With isotropic Eliashberg theory in PBEsol, we obtain for NaSrAg4 (F-43m) a superconducting critical temperature T_c from the isotropic Eliashberg equations of 0.0 K.

With isotropic Eliashberg theory in PBEsol, we obtain for PPdSr (#187) a superconducting critical temperature T_c from the isotropic Eliashberg equations of 0.6 K.

With isotropic Eliashberg theory in PBEsol, we obtain for LaY (#227) a superconducting critical temperature T_c from the isotropic Eliashberg equations of 6.3 K. As measured, LaY (phase not stated) has a superconducting temperature of 1.7 K.

Calculations on ScAg2Al (Fm-3m) with isotropic Eliashberg theory in PBEsol yield a superconducting critical temperature T_c from the isotropic Eliashberg equations of 0.0 K.

Calculations on PdPt3 (#221) with isotropic Eliashberg theory in PBEsol yield a superconducting critical temperature T_c from the isotropic Eliashberg equations of 0.3 K.

With isotropic Eliashberg theory in PBEsol, we obtain for AsI2Y2 (#164) a superconducting critical temperature T_c from the isotropic Eliashberg equations of 0.0 K.

With isotropic Eliashberg theory in PBEsol, we obtain for NaIn2 (Imma) a superconducting critical temperature T_c from the isotropic Eliashberg equations of 2.1 K.

Calculations on AcAu3PbRa (#156) with isotropic Eliashberg theory in PBEsol yield a superconducting critical temperature T_c from the isotropic Eliashberg equations of 0.2 K.

Calculations on AlHfTc2 (#225) with isotropic Eliashberg theory in PBEsol yield a superconducting critical temperature T_c from the isotropic Eliashberg equations of 6.5 K.

With isotropic Eliashberg theory in PBEsol, we obtain for RhRuTi2 (#225) a superconducting critical temperature T_c from the isotropic Eliashberg equations of 5.1 K.

Calculations on S4Sc5 (#164) with isotropic Eliashberg theory in PBEsol yield a superconducting critical temperature T_c from the isotropic Eliashberg equations of 2.9 K.

With isotropic Eliashberg theory in PBEsol, we obtain for Be4Cu3Pt (#229) a superconducting critical temperature T_c from the isotropic Eliashberg equations of 2.7 K.

With isotropic Eliashberg theory in PBEsol, we obtain for AgBr4Cl2Cs2Ge (#139) a superconducting critical temperature T_c from the isotropic Eliashberg equations of 2.3 K.

With isotropic Eliashberg theory in r2SCAN, we obtain for LiNb2Se4 (#58) a superconducting critical temperature T_c from the isotropic Eliashberg equations of 9.0 K.

With isotropic Eliashberg theory in PBEsol, we obtain for GaGeRh (#216) a superconducting critical temperature T_c from the isotropic Eliashberg equations of 10.2 K.

With isotropic Eliashberg theory in PBEsol, we obtain for La3Lu (#139) a superconducting critical temperature T_c from the isotropic Eliashberg equations of 7.8 K.

Calculations on BaGe2Rh2 (#139) with isotropic Eliashberg theory in PBEsol yield a superconducting critical temperature T_c from the isotropic Eliashberg equations of 0.0 K.

With isotropic Eliashberg theory in PBEsol, we obtain for ScTe4 (#124) a superconducting critical temperature T_c from the isotropic Eliashberg equations of 0.3 K.

Calculations on AgBr6Cs2Hg (#139) with isotropic Eliashberg theory in r2SCAN yield a superconducting critical temperature T_c from the isotropic Eliashberg equations of 0.7 K.

With isotropic Eliashberg theory in PBEsol, we obtain for B2Hf2Mo (#65) a superconducting critical temperature T_c from the isotropic Eliashberg equations of 0.4 K.

With isotropic Eliashberg theory in r2SCAN, we obtain for Li2MgTl (#216) a superconducting critical temperature T_c from the isotropic Eliashberg equations of 0.1 K.

With isotropic Eliashberg theory in PBEsol, we obtain for BiNi4Pb3Zr4 (#215) a superconducting critical temperature T_c from the isotropic Eliashberg equations of 0.0 K.

Calculations on Hg3Mg4Pb (#229) with isotropic Eliashberg theory in PBEsol yield a superconducting critical temperature T_c from the isotropic Eliashberg equations of 1.3 K.

With isotropic Eliashberg theory in r2SCAN, we obtain for H6NaPt2Sr (#123) a superconducting critical temperature T_c from the isotropic Eliashberg equations of 13.3 K.

With isotropic Eliashberg theory in PBEsol, we obtain for PtTeSe (P3m1) a superconducting critical temperature T_c from the isotropic Eliashberg equations of 0.0 K.

With isotropic Eliashberg theory in PBEsol, we obtain for C2LaRh (#38) a superconducting critical temperature T_c from the isotropic Eliashberg equations of 0.0 K.

Calculations on ZnZr3 (#123) with isotropic Eliashberg theory in PBEsol yield a superconducting critical temperature T_c from the isotropic Eliashberg equations of 4.5 K.

With isotropic Eliashberg theory in PBEsol, we obtain for CuHRh (#123) a superconducting critical temperature T_c from the isotropic Eliashberg equations of 0.0 K.

With isotropic Eliashberg theory in r2SCAN, we obtain for Ge3Nb12Sb (#202) a superconducting critical temperature T_c from the isotropic Eliashberg equations of 23.2 K.

With isotropic Eliashberg theory in PBEsol, we obtain for AgSe2 (#58) a superconducting critical temperature T_c from the isotropic Eliashberg equations of 1.4 K.

Calculations on AsPd5Sn (#123) with isotropic Eliashberg theory in PBEsol yield a superconducting critical temperature T_c from the isotropic Eliashberg equations of 0.0 K.

Calculations on LiIrAl2 (Fm-3m) with isotropic Eliashberg theory in PBEsol yield a superconducting critical temperature T_c from the isotropic Eliashberg equations of 0.6 K.